First-principles data

Ta4Ir in #87
functional: DFT-HSE06
DOS within ~0.2 eV of EF: 0.439 states/eV per atom
shear modulus (VRH average): 85.43 GPa
Young's modulus (Voigt–Reuss–Hill average): 229.4 GPa
elastic tensor component C11: 355.6 GPa
elastic tensor component C12: 192.5 GPa
elastic tensor component C13: 186.5 GPa

Y3Te2Se2 in #12
functional: DFT-HSE06
formation energy per atom: -1.9 eV atom⁻¹

Ba2SrCaP2O in #67
functional: DFT-r2SCAN
harmonic mean of the directional hole effective masses: 0.345 m0
ΔE vs. Immm order: -7.889 meV per atom

SnPd3Te6 in #160
functional: MACE-MPA-0 (machine-learned potential)
formation energy per atom: -0.3 eV atom⁻¹